In₂BiAs (indium bismuth arsenide) (space group I4̄2d); r2SCAN+rVV10; compression modulus 48 GPa